Computed values

revPBE predicts that MnSiN₂ in Pna2₁ (strained +4.5% in shear between [100] and [001]) has a largest spin moment on one atom of 4.083 μB.